Simulation summary

SrAg2 [Imma] by DFT-r2SCAN -> crystallographic density D_x 6.58 g cm⁻³, ΔE vs. competing phases -43 meV/atom, cohesive energy per atom 2.80 eV atom⁻¹, DOS at E_F 0.35 per eV per atom